Simulation summary

formula & space group & system & method & total magnetic moment per atom [μ_B/atom] \\
\hline
FeB-type MnB & Pnma & (001) surface, 6.1 Å film & rev-vdW-DF2 & 0.75 \\
HfTiV$_{2}$O$_{8}$ & Immm, no. 71 & - & WC & 0.17 \\
LiCrPBr (11$\bar{2}$0) & P3m1, no. 156 & 3.5 Å slab & PBEsol & 0.75 \\
Fe$_{2}$CoAl (1 1 0) & P4/mmm, no. 123 & 3.9 Å slab & BLYP & 1.60 \\